DFT results

[r2SCAN+rVV10] wurtzite GaN alloyed with La at 33.3% of the cation sites, (0001)-oriented film at -3% biaxial strain, single Ga32La16N48 special quasirandom structure, monodomain (remark: functionals disagree widely): frozen-ion piezoelectric stress coefficient e33 = -1.06 C/m2, ionic contribution to the piezoelectric coefficient e33 = 0.55 C/m2
[DFT-r2SCAN] wurtzite GaN with Zn on 8.33% of the cation sites and Si on 8.33% of the cation sites, stress-free, one quasi-random Ga40Zn4Si4N48 cell, single domain (remark: the same calculation in r2SCAN+rVV10 missed its lab check): piezoelectric charge constant d33 = 2.4 pm/V, piezoelectric charge constant d31 = -1.3 pm/V, piezoelectric charge constant d15 = -2.8 pm/V, piezoelectric strain coefficient d33,f of a laterally clamped film, along c = 1.72 pm/V
[PBE0-D3(BJ) on r2SCAN+rVV10 geometries] organosilicate glass (SiCOH) with one methyl group to three Si (modelled as Si30C10O55H30), reaction Si-CH3 + NH3 → Si-NH2 + CH4 of one molecule with one Si-CH3 bond, at one 1.83 Å bond picked as typical, with the attacked Si bonded to 3 O and 1 C, and the leaving C to 3 H and 1 Si at angles of 108°, 112° and 113° to the bond (remark: not checked against measurements; the glass is a bond-switching model): ΔE(free molecule + empty glass → pre-reaction complex) = -0.24 eV
[r2SCAN+rVV10] a free-standing (111) film of 5 cation layers cut from polar orthorhombic (Pca21) ZrO2, polar axis c, with 1 × (3 O replaced by 2 N) on each face per 46 Å² cell (remark: not checked against measurements; it may have no barrier to the lower form; only metastable): average cation Bader charge in cation layer 1 (counted from the positive polar surface) = 2.56 e, average cation Bader charge in cation layer 2 (counted from the positive polar surface) = 2.66 e, average cation Bader charge in cation layer 3 (counted from the positive polar surface) = 2.68 e, average cation Bader charge in cation layer 4 (counted from the positive polar surface) = 2.65 e, average cation Bader charge in cation layer 5 (counted from the positive polar surface) = 2.57 e
[HSE06//r2SCAN+rVV10] β-Si3N4 (10-10) facet taken from the bare state to a loading of 4.5 adsorbed HF per nm², surface unit cell of 1.32 nm² (remark: a rebuilt layer, which a real surface needn't reach): highest occupied energy level in the top half of the slab with respect to vacuum = -7.05 eV, LUMO level of the upper half of the slab relative to vacuum = -1.41 eV
[rev-vdW-DF2 on r2SCAN+rVV10 geometries] SiOCN glass (H atomic fraction 11%, model stoichiometry Si40O40N18C10H14), reaction Si-N + H2O → Si-OH + H-N of one molecule with one Si-N bond, at a single typical bond 1.73 Å long, where the attacked Si has 2 Si–O, 1 Si–N and 1 Si–C bonds and the leaving N has 3 N–Si bonds, the reacting one at 116° and 118° to the others (remark: barely checked against measurements; the glass is a bond-switching model; probably about 0.2 eV too low, to judge by coupled cluster on molecules; the attacked bond doesn't fully break; a higher saddle may lie on the way): TS energy (relative to the isolated molecule and bare glass) = 1.54 eV, activation energy E_a from the lowest-energy pre-reaction state at the bond = 2.12 eV
[transition-state theory on optB88-vdW//r2SCAN+rVV10] clean molybdenum (110) surface, reaction MoO2Cl2 → MoO2Cl* + Cl* at a full inhibitor layer of trimethoxy(propyl)silane (bound by Si(nPr)(OMe)3 → SiC5H13O2* + CH2O* + ½ H2; 2.0 per nm²), less one molecule per cell,, in-plane cell area 1.54 nm², pressure of the gas 10 Pa (remark: not checked against measurements; an unconfirmed saddle; the product can fall back, so it assumes a further step that takes 1 s; with estimated vibrations): log10 of the net rate per site in s⁻¹ at 250 °C, for this reaction in the absence of competing ones = 1.4, log10 of the net rate per site in s⁻¹ at 400 °C, for this reaction in the absence of competing ones = 1.1, log10 of the net rate per site in s⁻¹ at 550 °C, for this reaction in the absence of competing ones = 0.9
[optB88-vdW//r2SCAN+rVV10] native oxide of Co metal (wurtzite CoO(0001) model, 5.7 bridging OH groups per nm²), tricarbonyl(trimethylenemethane)ruthenium adsorbed on a full inhibitor layer of acetylacetone (enol) (bound by Hacac + OH* → C5H7O2* + H2O; 2.8 per nm²), less one molecule per cell,, 1.40 nm² surface unit cell (remark: not checked against measurements; this method nearly closes the oxide's gap): molecular ΔE_ads (negative for binding) = -0.79 eV